Computed values

adsorbed SiF4 on Si(110):H with every surface Si site bearing one H, undissociated, 0.80 molecules/nm²
functional: HSE06-D3//r²SCAN+rVV10
remark: not checked against measurements
E_ad (negative values indicate attraction to the surface): -0.21 eV

bare amorphous Al2O3, surface Al atom (bonded to 4 O; 2.2 Å below the adsorbate-free surface's top heavy atom) beside intact adsorbed pyridine, coverage 0.90 per nm²
functional: r²SCAN ΔSCF on r²SCAN+rVV10 geometries
remark: one small patch, and a learned potential made the glass; a bond of the surface opens
Al 2p3/2 binding energy shift relative to the substrate peak: 0.35 eV
initial-state contribution to the Al 2p3/2 core-level shift relative to the substrate peak: 0.24 eV
ΔBE_final(Al 2p3/2) vs. substrate peak: 0.11 eV

breaking of the In-O bond in a cluster model of In2O3, InCl2(H2O)-OIn(OH)2(H2O), on reaction with OH⁻ in the aqueous phase, microsolvated by 3 additional H2O, c(etchant) = 1 mol/L, bond hydrolysis
functional: r²SCAN-D4/SMD//B3LYP-D4
remark: this method missed its lab check; includes the metal's uptake of water; the metal may hold too few waters; forms with a further bridge, which can be much lower, were left out
Gibbs free energy of the reactant complex relative to the separated reactants at 25 °C: -87.1 kJ mol⁻¹
transition-state Gibbs energy with respect to the separated reactants (In–O scission, 25 °C): -60.0 kJ mol⁻¹
ΔG(separated reactants → product complex) at 25 °C: -65.7 kJ mol⁻¹

hydrogen interstitial defect in amorphous In-Al-Zn oxide of metal composition In:Al:Zn = 3:1:2, 154-atom cell, configuration 2
functional: HISS + transition-state theory with r²SCAN prefactors
remark: a learned potential made the glass; the activation energy is too high, to judge by measurements on In-Ga-Zn oxides
diffusion activation energy of the defect (charge state +1, 100–400 °C): 1.41 eV
lg(D_0 / cm² s⁻¹), charge state +1, Arrhenius fit over 100–400 °C: -1.0

cubic BAs (F-43m), Ti on B's site, net spin 1 μB at charge 0 and 2 μB at charge -1
functional: DD-r²SCAN
remark: such values missed their lab check
lattice relaxation energy in charge state 0, starting from the relaxed structure of charge state -1: 0.03 eV
Huang–Rhys S of the final charge state 0 after a vertical transition at the geometry of charge state -1: 1.1
effective vibrational energy ħΩ of the charge 0 state along the 0/-1 configuration coordinate: 27 meV
lattice relaxation energy in charge state -1, starting from the relaxed structure of charge state 0: 0.03 eV
Huang–Rhys S of the final charge state -1 after a vertical transition at the geometry of charge state 0: 1.1
effective vibrational energy ħΩ of the charge -1 state along the 0/-1 configuration coordinate: 28 meV

α-quartz SiO2 (P3221, trigonal), K_i-Ge_Si, charge 0, spin 1/2, about C1 symmetry, nucleus: O with 1 Si at 1.60 Å, 1 Ge at 1.86 Å and 1 K at 2.46 Å, 1.86 Å from the atom with the most spin
functional: r²SCAN on HSE06 geometries
remark: this charge is never the stable one
quadrupolar coupling constant χ of oxygen-17: -6.10 MHz
spin-up minus spin-down electron count in the atom's Voronoi cell: 0.044 electrons

exchange reaction SnCl2(g) + BBr3(g) → SnBrCl(g) + BBr2Cl(g)
functional: CCSD(T)//ωB97X-D3(BJ)
remark: not checked against measurements; its basis overbinds saddles with such heavy atoms, so the barrier is probably too low
H(TS) − ΣH(isolated starting reactants) at 298 K for step 2 of 2 on the singlet path: -29.6 kJ mol⁻¹

HfSi(210) surface reaction SiFI2* → SiI2* + F* (Si-terminated slab, cell edges b < c < a)
functional: RPBE//rev-vdW-DF2
forward activation barrier from the adsorbed reactant: 0.59 eV

aqueous cleavage of the Si-Si bond of SiH2-SiH2 in the ring SiH2(SiH2)5 (a cluster model of amorphous silicon) by HF, 3 additional explicit H₂O, etchant at 1 mol L⁻¹, associative reaction path
functional: PBE0-D3(BJ)/SMD//B3LYP-D4
remark: this method missed its lab check
Gibbs free energy of the reactant complex relative to the separated reactants at 25 °C: 25.3 kJ mol⁻¹
G(adduct intermediate) − G(separated reactants) at 25 °C: 78.7 kJ mol⁻¹
G_rel(TS2) for Si-Si scission and H transfer (T = 25 °C, isolated reactants = 0): 106.2 kJ mol⁻¹
ΔG(separated reactants → product complex) at 25 °C: -16.4 kJ mol⁻¹

β-Si3N4(0001) with 6.0 NH2/nm² and 6.0 NH/nm², band of the scissor of NH2 bonded to Hf and Si (one mode per cell) at the reacting site before the step N-Hf(NH2)(NMe2)2* + NH3 → N-Hf(NH2)2(NMe2)* + HNMe2 (earlier: Hf(NMe2)4 binds at N-H and loses NMe2 as HNMe2, then NH3 replaces the grafted group's NMe2 with NH2, releasing HNMe2), 1.5 nm² surface cell
functional: PBEsol
remark: such values missed their lab check in r2SCAN+rVV10
harmonic wavenumber: 1509 cm⁻¹

Mo(110), with half a layer of O in threefold hollows (2×1), one impact of a neutral 25 eV Xe atom, incident along the normal, aimed at a point 0.1 Å from the highest Mo atom, on a line that passes 1.77 Å from O 1.1 Å above the top and 1.78 Å from O 1.1 Å above the top, slab at 0 K, depths below the host's highest atom, negative above it
functional: r²SCAN molecular dynamics
remark: one trajectory, not a mean
projectile kinetic energy at 73.3 fs: 1.56 eV
projectile kinetic energy at 115.2 fs: 1.07 eV
projectile kinetic energy at 199.2 fs: 1.47 eV
projectile kinetic energy at 282.2 fs: 1.72 eV
projectile kinetic energy at 360.2 fs: 1.65 eV
projectile kinetic energy at 444.2 fs: 1.46 eV

HfO2/GaAs(110) interface with a nearby arsenic vacancy, site 5.0 Å inside GaAs from interface 1, where the upper (110) face of GaAs meets HfO2, with 4 Ga nearest neighbours
functional: TASK
remark: one site in one model; the defect moves or rebonds away from this site; the same calculation in HSE06 missed its lab check
U_eff (q = -1): 0.33 eV
U_eff (q = -2): -0.42 eV

amorphous In-Ga-Zn oxide (In:Ga:Zn = 2:3:1), O atom (bonded to 3 In and 1 Ga; 2.54 Å from the defect) at an O vacancy with one H 2.0 Å away (charge -1; as H on metal; the missing O was bonded to 1 In and 2 Ga; the metals nearest to the vacant site are In at 1.5 Å, Ga at 2.0 Å, Ga at 2.6 Å, Zn at 3.3 Å and Ga at 3.4 Å)
functional: r²SCAN
remark: not checked against measurements; a learned potential made the glass; it may ionize in a larger cell; metals trap two of the electrons, and in HSE06 such forms are almost never as stable as charge +1; without the cell's charged background, about 0.2 eV higher per unit of positive charge; with the core hole its sign may differ
initial-state contribution to the O 1s binding energy shift from the average over O atoms in the defect-free film: -0.13 eV
initial-state ΔBE(O 1s) vs. the same atom without the defect: -0.18 eV

4H-SiC (P63mc), interstitial Rh, 4H polytype, charge 0, spin 1/2, about C1 symmetry
functional: PBEsol on HSE06 geometries
total spin population on the C atoms: 0.62 electrons
total spin population on the Rh atoms: 0.21 electrons
total spin population on the Si atoms: 0.16 electrons

a bilayer of ZrSSe (Se-Zr-S from the bottom) on SnS2 in AbC BcA stacking, sites lettered from the bottom, anions in capitals, strained to a common lattice
functional: rev-vdW-DF2 with spin-orbit coupling
remark: not checked against measurements
VBM at Γ relative to the vacuum level above: -5.825 eV
layer-resolved VBM weight (layer 1, numbered bottom to top): 0.00 %
layer-resolved VBM weight (layer 2, numbered bottom to top): 100 %
CBM energy at the M point referenced to the top-surface vacuum level: -5.467 eV
CBM weight on layer 1 from the bottom: 50 %
CBM weight on layer 2 from the bottom: 50 %

P21/c ZrO2 with 12.5% of the cations replaced by La and 6.25% by W, zero pressure, one Zr26La4W2O64 SQS
functional: r²SCAN+rVV10
remark: the monoclinic phase is strongly distorted
average Bader charge per La atom: 2.16 e
average Bader charge per Zr atom: 2.68 e
average Bader charge per W atom: 3.15 e
average Bader charge per O atom: -1.32 e

amorphous In-Ga-Zn oxide (In:Ga:Zn = 10:1:1), O atom (bonded to 3 In and 1 Zn; 3.02 Å from the defect) at an O vacancy with one H 3.3 Å away (charge -1; as H on metal; the missing O was bonded to 2 Ga and 1 Zn; the metals nearest to the vacant site are Ga at 1.6 Å, In at 2.0 Å, Ga at 2.2 Å, Zn at 3.3 Å and In at 3.7 Å)
functional: HSE06 on r²SCAN geometries
remark: such values missed their lab check; a learned potential made the glass; it may ionize in a larger cell; metals trap two of the electrons, and in HSE06 such forms are almost never as stable as charge +1; includes a lasting rearrangement of the glass
¹⁷O quadrupole coupling constant (C_Q): -1.70 MHz

bare Ge(100) p(2×2) surface with tilted dimers, Ga atom (bonded to 3 C, and to Ge of the surface) of intact adsorbed GaMe3, coverage = 0.78/nm2
functional: HSE06 ΔSCF on r²SCAN+rVV10 geometries
remark: its lab check passed, but had no case like this; its calibration, in a metal, may not carry over; at best metastable, as a reacted form is lower
Ga 2p3/2 binding energy (referenced to the vacuum level of the adsorbate-free surface, calibrated to one measured line): 1120.15 eV

near-interface As vacancy at Al2O3 on As-terminated GaAs(001), 0.7 Å into the GaAs from interface 1, the upper As-terminated (001) face of GaAs against Al2O3, at a site bonded to 2 Al + 2 Ga, Fermi level at the VBM of GaAs, against grey As
functional: r²SCAN
remark: one site in one model; includes a wider rearrangement of the stack; the defect moves or rebonds away from this site; not checked against measurements
formation energy (q = -1): 3.07 eV

zircon-type HfSiO4, Al_Si-Al_Si, ground-state structure at each charge state q
functional: r²SCAN
remark: the pair may not be bound; not checked against measurements
V_rel (q = -2, E_F = VBM): 10.8 Å3
defect relaxation volume in charge state -2 at E_F = E_CBM: 2.8 Å3
dΔE_f/dε for (001) in-plane biaxial strain (positive in tension), q = -2, ε_F = 0 at the VBM: -81 meV/%
strain derivative of the defect formation energy for uniaxial stress along [100] (tensile strain positive), charge state -2, E_F at the VBM, minimum over defect orientations: -39 meV/%
maximum strain derivative of the defect formation energy over orientations, uniaxial tension along [100], charge state -2, Fermi level at the VBM: -38 meV/%

Cl-covered GaAs(110) at a coverage of 3.0 Cl atoms/nm², starting from the clean surface, removal of one surface atom as GaCl(g), 1.35 nm² supercell
functional: rev-vdW-DF2//r²SCAN+rVV10
remark: not checked against measurements; a rebuilt layer, which a real surface needn't reach; an upper bound
energy cost of removal at the easiest site found, with any ligands abstracted from the surface: 2.01 eV

clean Cu(111), surface Cu atom (bonded to 9 Cu, and to Br of the adsorbate; level with the adsorbate-free surface's top heavy atom; one of 3 alike) beside reacted SiH2Br2 (split into BrH2Si (on Cu) and Br (on Cu)), coverage = 1.14/nm2
functional: PBEsol ΔSCF on r²SCAN+rVV10 geometries
remark: its lab check passed, but had no case like this; other products may be lower
binding energy of the Cu 2p3/2 photoemission line (zero at the Fermi level, calibrated using one measured line): 932.60 eV
Cu 2p3/2 binding energy shift relative to the substrate peak: -0.21 eV

first transition state in the aqueous cleavage of the Ga-As bond of Ga(OH)2(H2O)-AsH2 (a cluster model of GaAs) by acetic acid, 3 further explicit waters, etchant at 1 mol/L, a path on which the metal first binds the new group; at this point: Ga-O forms and H transfer
functional: B3LYP-D4/C-PCM
distance between the central Ga and the leaving As: 2.429 angstrom
imaginary frequency magnitude: 521 cm⁻¹
forming Ga–O bond distance: 2.317 angstrom
bond angle between the attacking and departing groups: 90 °

GaN, F_i-Li_Ga, total spin moment of 0 μB in the +1 charge state and 1 μB in the 0 charge state
functional: HSE06
remark: the same atoms are lower as another defect; the spin is unsure; may be a broken-symmetry spin state; the carrier changes its orbital on the way; from an extrapolated curve; such barriers missed their lab check, and real ones can be far lower
classical hole trapping barrier from configuration-coordinate potential energy curves, defect charge 0 before capture: 0.05 eV
Marcus-theory energy barrier to hole capture, initial charge 0: 0.04 eV